DFT results

## (010) Al1 O3 Y1 surface (space group Pbcm, #57), against: GaAs
band alignment (HSE06, as a correction to r2SCAN) results
remark: about 0.7 eV more on a face of like energy
ΔEc relative to GaAs (HSE06): 3.09 eV

## (010) Ca1 Nd1 Ni1 O6 Ta1 surface (space group Pc, #7), against: GaAs
band alignment (HSE06, as a correction to r2SCAN+U) results
remark: 4f levels left out
ΔEc relative to GaAs (HSE06): 1.80 eV
HSE06 VBO for holes coming from GaAs: 1.96 eV
lower of the electron and hole barriers from GaAs (HSE06, most stable facet): 1.80 eV

## YHfTaO6 (space group P212121), (201) surface, against: GaAs
band alignment (HSE06, as a correction to r2SCAN) results
remark: about 0.8 eV less on a face of like energy
ΔEc relative to GaAs (HSE06): 2.36 eV

## (211) La2Hf2O7 pyrochlore surface, against: GaAs
band alignment (HSE06, as a correction to r2SCAN) results
remark: a learned potential puts a cut that couldn't be used 0.46 J/m² lower
ΔEc relative to GaAs (HSE06): 3.60 eV
HSE06 VBO for holes coming from GaAs: 1.04 eV
lower of the electron and hole barriers from GaAs (HSE06, most stable facet): 1.04 eV

## (210) O5 Sm2 Ti1 surface (space group Pnma, #62), against: GaAs
band alignment (HSE06, as a correction to r2SCAN) results
remark: 4f levels left out
ΔEc relative to GaAs (HSE06): 2.03 eV
HSE06 VBO for holes coming from GaAs: 1.87 eV
lower of the electron and hole barriers from GaAs (HSE06, most stable facet): 1.87 eV

## (201) Hf1 O6 Sm1 Ta1 surface (space group P2_12_12_1, #19), against: GaAs
band alignment (HSE06, as a correction to r2SCAN) results
remark: about 0.9 eV less on a face of like energy; 4f levels left out
ΔEc relative to GaAs (HSE06): 2.45 eV

## (11-20) Ca2 Er1 O6 Ta1 surface (space group R3, #146)
band alignment (HSE06, as a correction to r2SCAN) results
remark: 4f levels left out
ΔEc relative to GaAs (HSE06): 2.88 eV
HSE06 VBO for holes coming from GaAs: 1.84 eV
lower of the electron and hole barriers from GaAs (HSE06, most stable facet): 1.84 eV

## (210) Ba1 Mo1 O4 surface (space group Pnma, #62), against: GaAs
band alignment (HSE06, as a correction to r2SCAN+U) results
remark: the crystal distorts in a learned potential
ΔEc relative to GaAs (HSE06): 1.01 eV
HSE06 VBO for holes coming from GaAs: 3.53 eV
lower of the electron and hole barriers from GaAs (HSE06, most stable facet): 1.01 eV